Calculated properties

With MACE-MPA-0 (machine-learned potential), we obtain for tetragonal BaNi2As2 a volume per atom of 20.2 A^3/atom.